HSE06@PBE gives the (001) face of Li2HOI in Pnma (13.0 Å thick) an EA of 1.71 eV.
PBEsol gives the P_C defect (site 2 of 3) in Ti8C5 in R-3m (1/10 substitution) a substitutional energy of 0.19 eV.
vdW-DF2 predicts that Cu2Sb (dicopper antimonide) in P4/nmm has a DOS within ~0.2 eV of EF of 0.292 states/eV per atom.
Stillinger-Weber (force field) predicts that the (11-20) face of ordered Hg0.5Zn0.5Se0.5Te0.5 in P3m1 (6.5 Å thick) has a surface formation energy of 0.63 J m-2.